Calculated properties

With transition-state theory on optB88-vdW//r2SCAN+rVV10, we obtain for the reaction O-H* + MoCl5 → O-MoCl4* + HCl at a full inhibitor layer of (3-aminopropyl)triethoxysilane (bound by APTES + H* → SiC7H18NO2* + C2H6O; 1.4 per nm²), less one molecule per cell, on a-SiO2 slab with 4.1 surface OH per nm² (10 Pa gas pressure, 1.45 nm² cell) (remark: not checked against measurements; an unconfirmed saddle; one patch of a glass that a learned potential made; the slab has a lower form; with estimated vibrations) an Arrhenius activation energy for reaction from the adsorbed state (400 °C) of 1.05 eV, a log10 k_fwd (k_fwd in s⁻¹, adsorbed reactant) at 400 °C of 5.3, a lg(k_rev/s⁻¹), T = 400 °C of 8.9 and a log10 of the reactive uptake coefficient at 400 °C of -1.2.